{"compound": "Mg5ZnO6", "space_group": "C2/m", "system": "(100) surface, 19.2 Å film", "method": "PBE", "surface formation energy [J/m²]": 0.87}